DFT results

compound & theory & d(Mo–O) in the adsorbate [angstrom] \\
\hline
MoOI2 adsorbed on Si-terminated hexagonal MoSi2(10-11) & rev-vdW-DF2 & 2.03 \\
MoO(CH3) adsorbed on Mo(110) & rev-vdW-DF2 & 2.16 \\